Computed values

monoclinic AuInSn (C2/m) was studied in r²SCAN, where its θD from elastic constants equals 127.7 K. Within r2SCAN+SOC, As incorporated on the S sublattice (next to 2 Ca and 4 Sn) in orthorhombic CaSn₃S₄ (Cmmm) (1 in 16) (remark: doubtful: it includes the strain energy of another functional's geometry) is found to have a substitutional energy of 1.3 eV. Within GGA-PBEsol, Fe incorporated on the Ni sublattice in cubic CoNiZn₂ (Fm3̄m) (1 in 8) is found to have a substitutional energy of 0.8 eV. Within HSE06, tetragonal TiFePt₂ (I4/mmm) is found to have a mean density of states in a window of roughly ±0.2 eV centred on EF of 0.328 states/eV per atom, a spin polarisation of the electronic states near the Fermi level of -6.39 % and a largest single-site spin moment (m_max) of 3.373 μB. Within HSE06, the neutral Se vacancy in orthorhombic Na₂FeSe₂ (Ibam) (30-atom cell) (remark: not the ground state) is found to have an average displacement of first-nearest-neighbor atoms away from the defect site of 0.195 Å and a maximum change in position of a host atom of 0.712 Å. Ge substituting for Bi (site 2 of 2) in Ca2Bi2O7 (Imma) (1 in 8) was studied in GGA-PBEsol, where its net spin magnetization integrated over the cell equals 1 μB and its largest single-site spin moment (m_max) equals 0.154 μB. orthorhombic Sr₂Ag (Pnma) was studied in PET-OMAD-S (machine-learned potential), where its E_form equals -0.2 eV per atom. the monoclinic Y₆C₂PS₃ (010) surface (C2/m) (11.3 Å film) was studied in r2SCAN+SOC, where its mean density of states in a window of roughly ±0.2 eV centred on EF equals 0.431 states/eV per atom.